SiCN2 in Pmn2_1, under biaxial strain of +1% in the (001) plane
functional: GGA-PBEsol
E_strain: 2.588 meV/atom
average in-plane normal stress (+ tensile, − compressive): 4.542 GPa

Y2PdAg in P4/mmm, +2% biaxial strain in the (110) plane
functional: HSE
computed energy band gap: 0.00 eV

MgCdZn2S4 in I-42m
functional: GGA-PBEsol
one-third of the trace of the high-frequency dielectric tensor: 5.588
isotropically averaged refractive index n(λ → ∞): 2.364

IrPtNi2Si2 in P4mm
functional: HSE
lowest optical-branch frequency at the BZ center (negative for an imaginary mode): 102.7 cm-1

LaAlCl6 in Fm-3m
functional: HSE
computed energy band gap: 5.16 eV

La2TaNb3Au4 in C222
functional: PET-OMat-S (machine-learned potential)
cell volume per atom: 22.2 Å^3/atom

Co4Al3GaGe4 in I4mm
functional: LAK
DOS near EF (about ±0.4 eV): 0.355 states/eV per atom
electron spin polarization in an energy window around EF: 4.35 %
largest on-site spin moment: 0.750 μB

LaRu2SiAs in I4mm, under biaxial strain of +1% in the (001) plane, other dimensions fixed
functional: r²SCAN
lowest optical-branch frequency at the BZ center (negative for an imaginary mode): 108.5 cm-1

K2SrSnS4 in I-42m, under biaxial strain of -1.5% in the (001) plane
functional: GGA-PBEsol
lowest optical-branch frequency at the BZ center (negative for an imaginary mode): 71.06 cm-1
one-third of the trace of the high-frequency dielectric tensor: 4.907
isotropically averaged refractive index n(λ → ∞): 2.215
refractive index difference ne − no: 0.078

CaZnSn in F-43m
functional: HSE
computed energy band gap: 0.00 eV

SrZnGa4 in P6/mmm
functional: GGA-PBEsol
(ρλ)_c: 18.41 10⁻¹⁶ Ω m²

CaTiF6 (calcium fluorotitanate) in Fm-3m
functional: r2SCAN+D3(BJ)
lowest optical-branch frequency at the BZ center (negative for an imaginary mode): -29.45 cm-1
one-third of the trace of the high-frequency dielectric tensor: 2.054
isotropically averaged refractive index n(λ → ∞): 1.433
refractive index difference ne − no: 0.000

defect zinc-blende Si3P4
functional: TPSS
harmonic mean of the directional hole effective masses: 0.313 m_0

Sr2MgO2ClBr in I4mm
functional: GGA-PBEsol
heat of formation: -2.63 eV per atom

VNO in P2_1/c
functional: HSE
computed energy band gap: 1.48 eV

PI3 in P-1
functional: rVV10
heat of formation: -0.39 eV per atom
lab value: PI3 (P63): formation enthalpy = -45.61 kJ/mol (298 K)

ScPtLi2 in P4/mmm, under 10 GPa pressure
functional: PET-OMat-S (machine-learned potential)
remark: without LO-TO splitting
highest optical phonon frequency at Γ: 463 cm-1

WMoS2Se2 in P-6m2
functional: HSE06+D3(BJ)
remark: without LO-TO splitting
highest optical phonon frequency at Γ: 457 cm-1

Sc2YAlN4 in P4mm, at the lattice parameters of Sc2InAlN4
functional: LDA
computed energy band gap: 0.00 eV

Nb5VMo2 in C2, under uniaxial strain of -4.5% in the [100] direction, other dimensions fixed
functional: GGA-PBEsol
DOS near EF (about ±0.2 eV): 0.930 states/eV per atom
E_strain: 30.89 meV/atom
σ_uniaxial (tensile > 0): -14.88 GPa

Fr2NaScBr2Cl4 in I4/mmm
functional: r²SCAN
remark: without LO-TO splitting
highest optical phonon frequency at Γ: 288 cm-1

Mg3ZnSe4 in R-3m
functional: mBEEF
computed energy band gap: 1.47 eV

MoSi2C3 in I-4m2
functional: r²SCAN
(ρλ)_c: 29.43 10⁻¹⁶ Ω m²

YGa4AlN6 in P3m1
functional: GW (G0W0 from PBE)
computed smallest valence-to-conduction band gap at the same k-point: 2.994 eV